α-GeSe (Pnma), Si on Ge's site by DD-RSH-CAM -> d_min(Si–Se), q = 0 2.42 angstrom, Si displacement from the ideal lattice site, charge state 0 0.08 angstrom
GeAsSe (Pnna), Si_i by DD-RSH-CAM -> d_min(Si–Se), q = +4 2.31 angstrom, d_min(Si–As), q = +2 2.36 angstrom, d_min(Si–As), q = +1 2.34 angstrom
monoclinic As2Se3 (P21/c), Si on As's site, on the 4e site with 3 Se neighbours at a mean 2.42 Å by hybrid DFT (HSE06) -> d_min(Si–Se), q = +1 2.26 angstrom, Si displacement from the ideal lattice site, charge state +1 0.57 angstrom, d_min(Si–Se), q = -1 2.39 angstrom, Si displacement from the ideal lattice site, charge state -1 0.08 angstrom
cristobalite-like germanium diselenide (I-42d), Si_Se by hybrid DFT (HSE06) -> d_min(Si–Se), q = +2 2.46 angstrom, Si displacement from the ideal lattice site, charge state +2 2.09 angstrom, d_min(Si–Ge), q = 0 2.46 angstrom, Si displacement from the ideal lattice site, charge state 0 0.82 angstrom, d_min(Si–Se), q = -2 2.37 angstrom, Si displacement from the ideal lattice site, charge state -2 0.33 angstrom
zincblende zinc selenide, Si_Se by DFT (r2SCAN) -> d_min(Si–Se), q = +4 2.45 angstrom, Si displacement from the ideal lattice site, charge state +4 2.07 angstrom, d_min(Si–Zn), q = +2 2.34 angstrom, Si displacement from the ideal lattice site, charge state +2 1.11 angstrom, d_min(Si–Zn), q = -1 2.30 angstrom, Si displacement from the ideal lattice site, charge state -1 0.06 angstrom